Fr₂AsOF₅ [I4mm, no. 107] (at 6 gigapascals) was studied in DFT (r2SCAN), where its volume equals 18.0 Å³ per atom.
Within DFT (r2SCAN), Ag₃AuCd₂O₈ [P1̄, no. 2] ((010)-plane biaxial strain: -3.6%, cell clamped out of plane) (remark: doubtful) is found to have a hole mass (harmonic mean over directions) of 2.631 m_e.
Within DFT (PBEsol), VGe2 [Pnma] is found to have a reflectance at 589 nm of 48.58 %, a refractive index at 589 nm of 4.482, an extinction coefficient at 589 nm of 2.194, a refractive index at 193 nm of 1.240 and an extinction coefficient at 193 nm of 3.171.
Sm3InO [Pm-3m] was studied in DFT (PBEsol), where its density of states within about 0.2 eV of the Fermi level equals 4.728 states/eV per atom, its spin polarisation near the Fermi level equals 83.51 % and its largest spin moment on one atom equals 5.507 μB.
Within hybrid DFT (HSE06), AgZnNbO4 [I-4] (+1.5% biaxial strain in the (001) plane, other dimensions held) is found to have a mean electron effective mass of 0.63 electron masses.
Within PBEsol+DMFT, ZrCo₂As₂ [P3̄m1, no. 164] is found to have a largest lasting moment of a d shell in the paramagnet of 0.215 μB, a largest instantaneous moment of a d shell of 1.416 μB and a mass enhancement of the quasiparticles of 1.328.
Ni3PdPt4Pb4 [Cm] was studied in DFT (r2SCAN), where its volume equals 17.8 Å³ per atom.
Within EAM (force field), Ag₅Au₂ [I4/mmm, no. 139] ((100) in-plane biaxial strain of -2%) is found to have a volume of 16.7 Å³ per atom.
Within rev-vdW-DF2, Mn₆NiBi₂ [P6̄2m, no. 189] ((101̄0)-plane biaxial strain: -3%, cell clamped out of plane) (remark: doubtful) is found to have a spin polarisation near the Fermi level of 23.99 %.
Within rVV10, HfZr2VTe8 [P2/m] is found to have a net magnetic moment of 0.12 μB per atom.
Sn₈S₄SeTe₃ [C2/m, no. 12] (+2% uniaxial deformation along [001], cell otherwise fixed) was studied in DFT (r2SCAN), where its energy relative to the unstrained cell equals 2.204 meV/atom and its uniaxial stress, positive in tension equals 1.210 GPa.
Ti₄NiGaN₂ [P6̄m2, no. 187] (uniaxially strained by -0.5% along [11̄00]) was studied in PBEsol+DMFT, where its largest lasting moment of a d shell in the paramagnet equals 0.121 μB, its largest instantaneous moment of a d shell equals 1.549 μB and its mass enhancement of the quasiparticles equals 1.221.
Within hybrid DFT (HSE06), SrPbGe₂O₆ [Fm3̄m, no. 225] is found to have a theoretical smallest direct gap of 1.893 eV.
Within rev-vdW-DF2, WSeS [C2/m, no. 12] (ordered, space group C2/m, 55% unlike pairs) is found to have a volume of 19.3 Å³ per atom.
Bi₂O₂Se [I4/mmm, no. 139] (uniaxially strained by -0.75% along [100]) was studied in r2SCAN0, where its theoretical smallest direct gap equals 3.136 eV, its energy relative to the unstrained cell equals 0.457 meV/atom and its uniaxial stress, positive in tension equals -1.064 GPa.
SrBaNb₂O₆ [P4/mmm, no. 123] was studied in DFT (PBEsol), where its formation energy equals -3.00 eV per atom.